Formula	Symmetry	Case	Functional	Remark	Result
single CO2 molecule on free-standing monolayer hexagonal BN with a four-ring, pyrene-like nanopore of 16 missing atoms, rimmed by 10 atoms each with one H	-	through-sheet diffusion saddle point, relaxed defect differs above and below, one side chosen as upper	r²SCAN+rVV10	-	pore expansion ⟨Δr_∥⟩ (mean in-plane displacement of the nearest atoms, positive away from the guest) 0.00 angstrom; maximum displacement of the membrane atoms 0.49 angstrom; sheet distortion energy ΔE_dist 0.01 eV; magnetic moment from the integrated net spin density 0.00 μB
reactant complex (RC) for the ligand-exchange reaction In(C2H5)(CH3)2 + Zn(C2H5)2 → In(C2H5)2(CH3) + Zn(C2H5)(CH3) in the gas phase	-	spin-zero state	ωB97X-D3(BJ)	-	Zn-C bond distance (bond that forms during the reaction) 3.02 angstrom; Mayer bond order of the Zn–C bond formed in the reaction 0.06
GaN(0001) with every outermost Ga singly capped (OH:H2O = 3:1), after adsorptive uptake of 5.7 HF nm⁻²	-	1.05 nm² surface cell	r²SCAN+rVV10	a rebuilt layer, which a real surface needn't reach; the polar slab has an unscreened field; the starting surface has a lower form	N_broken (back bonds, per cell) 7
NH3-assisted hydrolysis of the Ta–O bond in the Ta2O5 cluster model TaO(OH)2-OTaO(OH)2 in aqueous solution	-	hydrolytic pathway, 1 M etchant, 3 added explicit waters	ωB97M-V/SMD//B3LYP-D4	this method missed its lab check; rough, as its top isn't a saddle; the metal has fewer neighbors than in many solids, so may react far more easily than its film; the metal may hold too few waters; ωB97M-V's barriers on metals are below measured ones; forms with a further bridge, which can be much lower, were left out	maximum Gibbs energy rise from the reactants or any minimum to a later transition state at 25 °C 66.2 kJ/mol; log10 of the Eyring rate constant per bond (s⁻¹) at 25 °C and 1 M etchant 1.2
bare (001) surface of monoclinic HfO2	-	etch step CHF3(g) → CHF2 (on 1 Hf and 1 O) + F (on 2 Hf) (CHF3 breaking its C-F bond), 1.06 nm² surface cell	r²SCAN+rVV10	other bonds change too; the surface is metastable, as it has a lower form	zero-point energy correction to the activation barrier, relative to the adsorbed state -0.17 eV; ZPE correction to the transition-state energy (vs. separated reactants) -0.15 eV
Nb	Im-3m	Pt on Nb's site at the coherent twin boundary on (112), after sliding sideways from the ideal structure	PBEsol on r²SCAN geometries	not checked against measurements	segregation energy at the site closest to the fault plane (negative = bound) 0.061 eV
InP	-	Si-O pair (SiIn–OP), charge +1, spin 1/2, about Cs symmetry, nucleus: Si with 1 O at 1.62 Å and 3 P at 2.30 to 2.37 Å, part of the defect, 4.22 Å from the atom with the most spin	DD-PBE0 on HSE06 geometries	this charge is never the stable one	site spin magnetisation (Voronoi-cell integration) 0.013 electrons
metal-insulator-metal stack of monoclinic (010) HfO2 with (001) TiN electrodes and an additional oxygen dose of 7.5 × 10¹⁴ atoms/cm²	-	interstitial H (2.1 Å into the monoclinic HfO2(010) from the electrode's outer plane; nearest its centre are H at 0.0 Å, O at 1.0 Å and O at 1.7 Å) in a stack	PBEsol on r²SCAN geometries	atoms' shifts narrowly missed their lab check; one small model of the interface	initial-state Hf 4f core-electron binding energy shift (ΔCEBE) induced by the defect on one atom lying 3.1 Å from its centre, the higher in value of 2 classes at that radius 0.32 eV; initial-state contribution to the defect-induced Ti 2p binding-energy shift of an atom 3.1 Å from the defect's center 0.20 eV; initial-state contribution to the defect-induced O 1s binding-energy shift of an atom 3.2 Å from the defect's center -0.10 eV
amorphous In-Ga-Zn-O (In:Ga:Zn = 1:1:2)	-	O atom (bonded to 2 In and 2 Zn; 3.52 Å from the defect) at two interstitial H from a split H2 (charge 0; as one H on metal and a hydroxyl; the metals nearest to either H are Zn at 1.6 Å, Zn at 2.5 Å, In at 2.6 Å, In at 2.6 Å and In at 2.8 Å)	LAK on r²SCAN geometries	such values missed their lab check; a learned potential made the glass	¹⁷O quadrupolar coupling constant C_Q 2.02 MHz
rock salt ZnO with Na on 25% of the cation sites and Y on 25% of the cation sites	-	stress-free, one quasi-random Zn24Na12Y12O48 cell	DFT (r2SCAN)	the same calculation in HSE06 missed its lab check	calculated bandgap energy (counting any defect levels) 2.67 eV
indium gallium oxide (amorphous, 1 In per 2 Ga)	-	In atom (neighbours O at 2.10, 2.12, 2.15 and 2.34 Å; H at 1.83 Å; nearest metal Ga at 3.02 Å; 1.83 Å from the defect) at an O vacancy with one H 2.4 Å away (charge 0; as H on metal; the missing O was bonded to 2 In and 1 Ga; the metals nearest to the vacant site are Ga at 1.7 Å, In at 2.0 Å, In at 2.6 Å, In at 3.1 Å and Ga at 3.5 Å)	LAK on r²SCAN geometries	a learned potential made the glass; this form is never the stable one in HSE06	s-like net spin within the atom's PAW radius 0.001 electrons; atomic p spin population (PAW sphere) 0.003 electrons; on-site d spin population (PAW sphere) 0.004 electrons
Si (Fd-3m) with Zn on 3.12% of the Si sites (1.5×10²¹ cm⁻³)	-	periodic array of neutral dopants, at the undoped r2SCAN lattice, no spin-orbit coupling	LAK on r²SCAN geometries	the same calculation in HSE06 missed its lab check	optical m* (undoped host, RBA, same hole density p) 0.451 m_0; unscreened free-carrier plasma energy from rigid emptying of the undoped host's valence bands to the same hole concentration 3.08 eV
the aqueous cleavage of the Si-Si bond of Si(OH)3-SiF3 (a cluster model of silicon) by OH⁻	-	3 further explicit waters, etchant at 1 mol/L, associative path	ωB97M-V/SMD//B3LYP-D4	this method missed its lab check	E_rel(Int3) vs. separated reactants, bond broken, new group on the centre -90.3 kJ/mol; electronic energy of the fourth transition state relative to the separated reactants (Si-O forms and 2 H transfers) -68.6 kJ/mol; electronic energy of the post-reactive complex measured from the reactants at infinite separation -195.5 kJ/mol
interstitial H near the interface of amorphous Y2O3 on amorphous SiO2	-	2.0 Å into the amorphous SiO2 from interface 1, bonded to 1 O at charge +1, bonded to 1 Si at charge -1, Fermi level at the VBM of amorphous Y2O3, against H2 molecules	hybrid DFT (HSE06)	one site in one model; includes a wider rearrangement of the stack; the H stays a proton, with its electrons on the stack's own atoms; not checked against measurements	ΔE_f, charge state 0 1.80 eV
gallium zinc oxide (amorphous, 1 Ga per 2 Zn)	-	Ga atom (with a share of the trapped electrons; neighbours O at 1.87, 1.91 and 1.98 Å; nearest metal Zn at 2.37 Å; 2.91 Å from the defect) at interstitial H (charge -1; as a hydroxyl; nearest metals Zn at 2.3 Å, Zn at 2.4 Å, Zn at 2.4 Å, Zn at 2.7 Å and Ga at 2.9 Å)	LAK on r²SCAN geometries	such values missed their lab check; a learned potential made the glass; it may ionize in a larger cell; metals trap two of the electrons, and in HSE06 such forms are almost never as stable as charge +1; includes a lasting rearrangement of the glass	quadrupole interaction constant C_Q of the ⁷¹Ga nucleus 16.4 MHz; quadrupole asymmetry parameter η 0.80
diamond-cubic Ge	Fd-3m	As on Ge's site next to a vacancy of Ge, at the measured lattice, charge 0, spin 1/2, about Cs symmetry, nucleus: As with 3 Ge at 2.48 Å, part of the defect, 3.62 Å from the atom with the most spin	DD-PBE0 on HSE06 geometries	probably depends on the cell's size; sensitive to the k-mesh	⁷⁵As nuclear quadrupole coupling constant -63.7 MHz; site spin magnetisation (Voronoi-cell integration) 0.005 electrons